DFT results

Q: What does harmonic transition-state theory on rev-vdW-DF2 give for surface decomposition of Mo(C2H5)* to Mo* + C2H5* over Mo(110) (remark: this method missed its lab check on barriers)?
A: The 200 °C forward rate constant, log10(k/s⁻¹) is 11.0, the 300 °C forward rate constant, log10(k/s⁻¹) is 11.3, the 400 °C forward rate constant, log10(k/s⁻¹) is 11.5 and the log10 of the reverse rate coefficient in s⁻¹ per surface site at 300 °C, for unit coverages of the reacting species is 8.4.

Task: estimate the harmonic transition-state theory on rev-vdW-DF2 result for the reaction Ru(dmbd)(CO)3* + O* → Ru(CO)3* + CH3C(CH2)C(CH2)(CH3)O* on Ru(10-11) (dmbd: 2,3-dimethylbutadiene) (remark: this method missed its lab check on barriers; a much lower path may exist).
Answer: log10(kf/s⁻¹) at 200 °C, per site at unit coverages -9.8, log10(kf/s⁻¹) at 300 °C, per site at unit coverages -5.6 and log10(kf/s⁻¹) at 400 °C, per site at unit coverages -2.6